Crystal, Space group, System, Functional, Result
CaNi₂Zr₂, "I4/mmm, tetragonal", -, r2SCAN+rVV10, theoretical bandgap 0.00 eV
BrClMg₂S₄Sb₂, "Cm, monoclinic", -, HSE06, average distance between Br and its 2 nearest neighbours 2.660 Å; average distance between Cl and its 2 nearest neighbours 2.477 Å
Hf₃N₄Ta, "P4/mmm, tetragonal", -, r2SCAN, electronic density of states near the Fermi level (within about 0.2 eV) 0.291 states/eV per atom
Al₂In₂P₃Sb, "R3m, rhombohedral", "biaxial ε∥ = -1%, (112̄0) plane", HSE06, theoretical bandgap 1.18 eV
Br₆VZr, "P3̄1m, trigonal", under 4.5 GPa pressure, PBEsol+DMFT, theoretical bandgap 1.21 eV
PdV, "P4/mmm, tetragonal", -, MACE-MPA-0 (machine-learned potential), second-order elastic constant C44 103.7 GPa; νH 0.310; longitudinal wave velocity of the polycrystalline aggregate 5.540 km/s; shear sound speed (polycrystalline) 2.906 km/s; ΘD (elastic) 399.7 K
CSi₆Sn, "P4̄2m, tetragonal", "+2.4% equibiaxial strain in (001), other strain components zero", r2SCAN, average nearest-neighbor distance ⟨dNN⟩ 2.202 Å; shortest Sn–neighbor distance in the first coordination shell 2.532 Å; largest Sn–ligand distance in the first coordination shell 2.532 Å
ε-H₂Zr, -, -, HSE06, theoretical bandgap 0.00 eV